First-principles data

Compound; Symmetry; Functional; Result
orthorhombic MgSnP2; #65; r2SCANh; calculated band gap 1.43 eV
rhombohedral BaGe6; #167; DFT (r2SCAN); magnetic moment 0.00 μB/atom